Calculated properties

crystal, symmetry, functional, K_0 [GPa], observed
cubic BaTiO3, -, DFT (r2SCAN), 183, bulk modulus = 200 GPa (cubic perovskite)
cubic Fe7W, Im-3m, MACE-MPA-0 (machine-learned potential), 207, -